With HSE06 hybrid DFT, we obtain for an In-on-Ge substitution (In(Ge)) in tetragonal magnesium germanium diarsenide in I-42d (site fraction 1/8) a calculated largest gap near E_F of 1.436 eV and a calculated HOMO-LUMO energy gap ΔE_HL of 0.000 eV.